{"formula": "MnOF", "sg": "Cmmm", "xc": "r2SCAN+rVV10", "density [g/cm³]": 4.56, "energy above competing phases [meV/atom]": 9, "cohesive energy [eV/atom]": 4.88}
{"formula": "Ce2CdN2Te2", "sg": "P42/nmc", "xc": "r2SCAN+rVV10", "density [g/cm³]": 6.91, "energy above competing phases [meV/atom]": 39, "cohesive energy [eV/atom]": 4.93}
{"formula": "TlSnI3", "sg": "Imma", "xc": "DFT (r2SCAN)", "density [g/cm³]": 5.28, "energy above competing phases [meV/atom]": 38, "cohesive energy [eV/atom]": 2.41}
{"formula": "Na2GeTeO6", "sg": "Fm-3m, #225", "xc": "DFT (r2SCAN)", "density [g/cm³]": 5.32, "cohesive energy [eV/atom]": 4.04, "states at Fermi level [per eV per atom]": 0.03}
{"formula": "Na2TiO2S", "sg": "C2/c, #15", "xc": "DFT (r2SCAN)", "density [g/cm³]": 2.56, "energy above competing phases [meV/atom]": 25, "cohesive energy [eV/atom]": 4.87}
{"formula": "Hg4ReO4", "sg": "Fddd, #70", "xc": "DFT (r2SCAN)", "density [g/cm³]": 7.70, "energy above competing phases [meV/atom]": 32, "cohesive energy [eV/atom]": 3.23, "states at Fermi level [per eV per atom]": 0.08}
{"formula": "Fe3CoB2", "sg": "Cmcm, #63", "xc": "DFT (r2SCAN)", "density [g/cm³]": 7.65, "cohesive energy [eV/atom]": 5.42, "states at Fermi level [per eV per atom]": 0.342}
{"formula": "ilmenite-type MnSnO3", "sg": "R-3", "xc": "r2SCAN+U+rVV10", "density [g/cm³]": 6.14, "energy above competing phases [meV/atom]": -2}